According to DFT (r2SCAN), the Mn_La defect in hexagonal La2O3 in P-3m1 (total magnetic moment 3 μB for q = +1 and 4 μB for q = 0, metastable configuration at q = +1) (remark: one charge is never the lowest (negative U); may be a broken-symmetry spin state; the host also self-traps holes; such energies were too low in their lab check) has a vertical excitation energy from the VBM to the defect level, initial charge state +1 of 2.72 eV.
According to HISS, a nearest-neighbor Ga_Si–C_i pair in Si (total magnetic moment 0 μB for q = +1 and 1 μB for q = 0, metastable configuration at q = 0) (remark: it has rearranged away from the named sites; such values missed their lab check) has a vertical absorption energy for exciting an electron from the defect at charge 0 to the conduction band of 0.78 eV and a vertical PL energy, valence band hole captured by the defect at q = 0 of 0.64 eV.
At the HISS level, interstitial Li in monoclinic HfO2 in P21/c (net spin 0 μB at charge +1 and 1 μB at charge 0) (remark: one charge is never the lowest (negative U); such values missed their lab check) shows a vertical absorption energy for exciting an electron from the defect at charge 0 to the conduction band of 1.49 eV.
At the hybrid DFT (HSE06) level, the Ta_i defect in 4H-SiC (spin state with total moment 1 μB for defect charge 0 and 0 μB for defect charge -1) (remark: such energies were too low in their lab check) shows a vertical absorption energy for exciting an electron from the defect at charge -1 to the conduction band of 0.79 eV, a vertical PL energy, valence band hole captured by the defect at q = -1 of 2.35 eV and a vertical excitation energy from the VBM to the defect level, initial charge state 0 of 3.11 eV.
According to hybrid DFT (HSE06), a nearest-neighbor V_O–V_O pair in monoclinic Ga2O3 (at O sites with 3 Ga neighbors (average 1.91 Å) and 3 Ga neighbors (average 1.87 Å), spin moment 1 μB in the +1 charge state and 0 μB in the 0 charge state, with the 0 charge state in a metastable structure) (remark: one charge is never the lowest (negative U); such energies were too low in their lab check) has a vertical absorption energy for exciting an electron from the defect at charge 0 to the conduction band of 2.08 eV.
At the DFT (r2SCAN) level, N on O's site in InGaZnO4 in P2/m (with its cations ordered, on the O site with 2 Ga + 2 Zn neighbours at a mean 1.99 Å, net spin 1 μB at charge +2 and 2 μB at charge +1, in a metastable form at charge +1) (remark: one charge is never the lowest (negative U); a lower electronic state was found; one charge would lose its carrier to a band; such energies were too low in their lab check) shows a vertical absorption energy for exciting an electron from the defect at charge +1 to the conduction band of 0.52 eV and a vertical PL energy, valence band hole captured by the defect at q = +1 of 1.27 eV.
At the DD-r2SCAN level, a nearest-neighbor B_Si–V_Ge pair in zinc-blende SiGe (chemically ordered alloy, total spin moment of 0 μ_B in the -1 charge state and 1 μ_B in the -2 charge state) (remark: the same atoms are lower as another defect; the spin is unsure; the pair isn't bound at some charges; such values missed their lab check) shows a vertical absorption energy for exciting an electron from the defect at charge -2 to the conduction band of 0.37 eV, a vertical PL energy, valence band hole captured by the defect at q = -2 of 0.72 eV and a vertical excitation energy from the VBM to the defect level, initial charge state -1 of 1.09 eV.
At the HISS level, the Cr_Zr defect in monoclinic ZrO2 in P2_1/c (spin state with total moment 0 μB for defect charge +2 and 1 μB for defect charge +1) (remark: the same atoms are lower as another defect; the spin is unsure; a lower electronic state was found; the host also self-traps holes; such values missed their lab check) shows a vertical excitation energy from the VBM to the defect level, initial charge state +2 of 1.84 eV.